With ωB97M-V, we obtain for the gas-phase reaction Hf(vinyl)4 → HfH(vinyl)3 + C2H2 a magnitude of the imaginary frequency at the transition state of 176 1/cm, a dTS(C-H), breaking bond of 2.020 Å, a dTS(Hf-C), breaking bond of 2.494 Å and a r‡(Hf···H), forming of 1.857 Å.
Calculations on the gas-phase reaction Mo(NtBu)2(NMe2)2 + NH3 → Mo(NtBu)2(NH2)(NMe2) + HNMe2 with PBE0-D3(BJ) yield a magnitude of the imaginary frequency at the transition state of 1210 1/cm, a dTS(N-H), breaking bond of 1.269 Å, a dTS(Mo-N), breaking bond of 2.235 Å, a r‡(N···H), forming of 1.288 Å and a r‡(Mo···N), forming of 2.251 Å.
Calculations on the gas-phase reaction TiHI3 → TiI2 + HI with PBE0-D3(BJ) yield a magnitude of the imaginary frequency at the transition state of 557 1/cm, a dTS(Ti-H), breaking bond of 2.663 Å, a dTS(Ti-I), breaking bond of 2.856 Å and a r‡(I···H), forming of 1.641 Å.
Calculations on the gas-phase reaction SiMe2(OMe)2 + NH3 → SiMe2(NH2)(OMe) + MeOH with PBE0-D3(BJ) yield a magnitude of the imaginary frequency at the transition state of 931 1/cm, a dTS(N-H), breaking bond of 1.202 Å, a dTS(Si-O), breaking bond of 2.106 Å, a r‡(O···H), forming of 1.270 Å and a r‡(Si···N), forming of 1.859 Å.
Calculations on the gas-phase reaction Ir(Me-amd)(cod) + NH3 → Ir(NH2)(cod) + HMe-amd (Me-amd: N,N'-dimethylacetamidinato, cod: 1,5-cyclooctadiene) with PBE0-D3(BJ) yield a magnitude of the imaginary frequency at the transition state of 1015 1/cm, a dTS(N-H), breaking bond of 1.270 Å, a dTS(Ir-N), breaking bond of 3.238 Å, a r‡(N···H), forming of 1.279 Å and a r‡(Ir···N), forming of 2.074 Å.
With PBE0-D3(BJ), we obtain for the gas-phase reaction GaMe2(NEt2) → GaMe2(NHEt) + C2H4 a magnitude of the imaginary frequency at the transition state of 1044 1/cm, a dTS(C-H), breaking bond of 1.678 Å, a dTS(N-C), breaking bond of 1.528 Å and a r‡(N···H), forming of 1.159 Å.
Calculations on the gas-phase reaction Cu(NEtMe) → Cu(NHMe) + C2H4 with PBE0-D3(BJ) yield a magnitude of the imaginary frequency at the transition state of 1898 1/cm, a dTS(C-H), breaking bond of 1.539 Å, a dTS(N-C), breaking bond of 1.529 Å and a r‡(N···H), forming of 1.227 Å.
With PBE0-D3(BJ), we obtain for the gas-phase reaction PBr3 + H2O → PBr2(OH) + HBr a magnitude of the imaginary frequency at the transition state of 339 1/cm, a dTS(O-H), breaking bond of 1.060 Å, a dTS(P-Br), breaking bond of 3.192 Å, a r‡(Br···H), forming of 1.859 Å and a r‡(P···O), forming of 2.000 Å.
With PBE0-D3(BJ), we obtain for the gas-phase reaction Co(MeCp)2 + HF → Co(MeCp)F + MeCpH (remark: a ground state's spin is unsure) a magnitude of the imaginary frequency at the transition state of 833 1/cm, a dTS(F-H), breaking bond of 1.171 Å, a dTS(Co-C), breaking bond of 3.136 Å, a r‡(C···H), forming of 1.380 Å and a r‡(Co···F), forming of 1.914 Å.
With PBE0-D3(BJ), we obtain for the gas-phase reaction B(OtBu)3 + HF → BF(OtBu)2 + tBuOH a magnitude of the imaginary frequency at the transition state of 888 1/cm, a dTS(F-H), breaking bond of 1.225 Å, a dTS(B-O), breaking bond of 1.522 Å, a r‡(O···H), forming of 1.133 Å and a r‡(B···F), forming of 1.799 Å.
With PBE0-D3(BJ), we obtain for the gas-phase reaction ScCp3 + HF → ScCp2F + CpH a magnitude of the imaginary frequency at the transition state of 541 1/cm, a dTS(F-H), breaking bond of 1.117 Å, a dTS(Sc-C), breaking bond of 3.670 Å, a r‡(C···H), forming of 1.489 Å and a r‡(Sc···F), forming of 2.093 Å.
Calculations on the gas-phase reaction Ti(NMe2)(OMe)3 → TiH(OMe)3 + MeN=CH2 with PBE0-D3(BJ) yield a magnitude of the imaginary frequency at the transition state of 157 1/cm, a dTS(C-H), breaking bond of 1.988 Å, a dTS(Ti-N), breaking bond of 2.350 Å and a r‡(Ti···H), forming of 1.760 Å.
With PBE0-D3(BJ), we obtain for the gas-phase reaction AsH2(iBu) → AsH3 + Me2C=CH2 a magnitude of the imaginary frequency at the transition state of 1038 1/cm, a dTS(C-H), breaking bond of 1.341 Å, a dTS(As-C), breaking bond of 2.650 Å and a r‡(As···H), forming of 1.788 Å.
Calculations on the gas-phase reaction Ta(NtBu)(NEt2)3 + NH3 → Ta(NtBu)(NH2)(NEt2)2 + HNEt2 with PBE0-D3(BJ) yield a magnitude of the imaginary frequency at the transition state of 1287 1/cm, a dTS(N-H), breaking bond of 1.281 Å, a dTS(Ta-N), breaking bond of 2.290 Å, a r‡(N···H), forming of 1.305 Å and a r‡(Ta···N), forming of 2.268 Å.
With PBE0-D3(BJ), we obtain for the gas-phase reaction Mo(OEt)5 → MoH(OEt)4 + MeCHO a magnitude of the imaginary frequency at the transition state of 124 1/cm, a dTS(C-H), breaking bond of 2.029 Å, a dTS(Mo-O), breaking bond of 2.511 Å and a r‡(Mo···H), forming of 1.739 Å.
With PBE0-D3(BJ), we obtain for the gas-phase reaction Co(iPr-amd)3 + H2O → Co(OH)(iPr-amd)2 + HiPr-amd (iPr-amd: N,N'-diisopropylacetamidinato) a magnitude of the imaginary frequency at the transition state of 134 1/cm, a dTS(O-H), breaking bond of 1.002 Å, a dTS(Co-N), breaking bond of 2.850 Å, a r‡(N···H), forming of 1.651 Å and a r‡(Co···O), forming of 2.777 Å.
With PBE0-D3(BJ), we obtain for the gas-phase reaction Zn(NEtMe)2 + NH3 → Zn(NH2)(NEtMe) + HNEtMe a magnitude of the imaginary frequency at the transition state of 1313 1/cm, a dTS(N-H), breaking bond of 1.281 Å, a dTS(Zn-N), breaking bond of 2.013 Å, a r‡(N···H), forming of 1.336 Å and a r‡(Zn···N), forming of 2.030 Å.
Calculations on the gas-phase reaction SiMe2(NMe2)2 + NH3 → SiMe(NH2)(NMe2)2 + CH4 with PBE0-D3(BJ) yield a magnitude of the imaginary frequency at the transition state of 826 1/cm, a dTS(N-H), breaking bond of 1.122 Å, a dTS(Si-C), breaking bond of 2.486 Å, a r‡(C···H), forming of 1.627 Å and a r‡(Si···N), forming of 1.911 Å.
Calculations on the gas-phase reaction Al(acac)3 + H2O → Al(OH)(acac)2 + Hacac (acac: acetylacetonato) with ωB97M-V yield a magnitude of the imaginary frequency at the transition state of 879 1/cm, a dTS(O-H), breaking bond of 1.306 Å, a dTS(Al-O), breaking bond of 2.285 Å, a r‡(O···H), forming of 1.147 Å and a r‡(Al···O), forming of 1.834 Å.
Calculations on the gas-phase reaction TiCp2Cl2 + NH3 → TiCpCl2(NH2) + CpH with PBE0-D3(BJ) yield a magnitude of the imaginary frequency at the transition state of 960 1/cm, a dTS(N-H), breaking bond of 1.239 Å, a dTS(Ti-C), breaking bond of 4.122 Å, a r‡(C···H), forming of 1.497 Å and a r‡(Ti···N), forming of 1.986 Å.
Calculations on the gas-phase reaction SnH3(NMe2) → SnH2 + HNMe2 with PBE0-D3(BJ) yield a magnitude of the imaginary frequency at the transition state of 1325 1/cm, a dTS(Sn-H), breaking bond of 1.774 Å, a dTS(Sn-N), breaking bond of 2.168 Å and a r‡(N···H), forming of 1.635 Å.
Calculations on the gas-phase reaction Nb(NEtMe)5 → Nb(NHMe)(NEtMe)4 + C2H4 with PBE0-D3(BJ) yield a magnitude of the imaginary frequency at the transition state of 659 1/cm, a dTS(C-H), breaking bond of 1.775 Å, a dTS(N-C), breaking bond of 1.552 Å and a r‡(N···H), forming of 1.119 Å.
Calculations on the gas-phase reaction MoF6 + H2 → MoHF5 + HF with PBE0-D3(BJ) yield a magnitude of the imaginary frequency at the transition state of 945 1/cm, a length of the cleaving H-H bond at the saddle point of 0.952 Å, a dTS(Mo-F), breaking bond of 2.107 Å, a r‡(F···H), forming of 1.211 Å and a r‡(Mo···H), forming of 1.877 Å.
Calculations on the gas-phase reaction CH2ICHO → CH2CO + HI with ωB97M-V (remark: spin-contaminated) yield an absolute value of the TS imaginary frequency of 1355 1/cm, a dTS(C-H), breaking bond of 1.251 Å, a dTS(C-I), breaking bond of 3.656 Å and a d(I–H) at the transition state for the incipient bond of 1.983 Å.